According to HISS, C_O-H complex near the a-Al<sub>2</sub>O<sub>3</sub>/a-InGaZn<sub>4</sub>O<sub>7</sub> interface (0.3 Å into the amorphous Al2O3 from interface 1) (remark: one site in one model; a metastable level in HSE06; the same calculation in HSE06 missed its lab check) has a defect level (+2/+1) above E<sub>V</sub> of a-InGaZn<sub>4</sub>O<sub>7</sub> of 2.02 eV and a defect level (0/-1) above E<sub>V</sub> of a-InGaZn<sub>4</sub>O<sub>7</sub> of 2.24 eV.